Calculated properties

We ran HSE06-D3(BJ)//r2SCAN+rVV10 with a CCSD(T) cluster correction on the etch step (*O)3Si(NH2) + HF(g) → (*O)3SiF + NH3(g) (HF replacing NH2) on α-cristobalite SiO2(101) with 4.9 NH2 per nm² (1.63 nm² cell) (remark: not checked against measurements; the surface is metastable, as it has a lower form) and found that its adsorption energy before reaction (negative if bound) is -0.58 eV, its reaction energy (from the separated reactants to the separated products) is -0.68 eV, its reaction energy (from the separated reactants to the adsorbed products, before desorption) is -1.05 eV and its desorption energy of the gaseous product is 0.37 eV.